Computed values

amorphous InGaZnO4 of low density (5.53 g/cm³), In atom (bonded to 4 O and 1 H; to 5 O without the defect; 1.92 Å from the defect) at an O vacancy holding one H (charge -1; as H on metal; the missing O was bonded to 3 In and 1 Ga; nearest metals Zn at 1.4 Å, In at 1.8 Å, In at 2.3 Å, Ga at 3.0 Å and Ga at 3.5 Å); DFT-r2SCAN (remark: not checked against measurements; a learned potential made the glass; metals trap two of the electrons, and in HSE06 such forms are almost never as stable as charge +1; includes a lasting rearrangement of the glass; without the cell's charged background, about 0.2 eV higher per unit of positive charge; with the core hole its sign may differ); initial-state In 1s binding-energy shift (relative to its element's mean in the defect-free film): 0.30 eV; initial-state In 1s binding-energy shift (relative to the same atom without the defect): 0.55 eV